Calculated properties

Ti2GeSi in Pmma by GGA-PBEsol → ΘD (elastic) 396.7 K
ordered BeGeP1.5Sb0.5 in C2 by GGA-PBEsol → ΘD (elastic) 455.6 K
Nb2CoSi2 in Immm by HSE → ΘD (elastic) 617.0 K
BaLa2ZnSe5 in I4/mcm by GGA-PBEsol → ΘD (elastic) 236.9 K
B4NPAs2 in Pm by MACE-MPA-0 (machine-learned potential) (remark: doubtful: the cell is unstable against strain in DFT) → ΘD (elastic) 659.0 K
AlB5N6 in R3 by GGA-PBEsol → ΘD (elastic) 1540 K
Y2GeS in R-3m by GGA-PBEsol → ΘD (elastic) 336.8 K
Ru2HfSi in P4/mmm by r²SCAN → ΘD (elastic) 445.6 K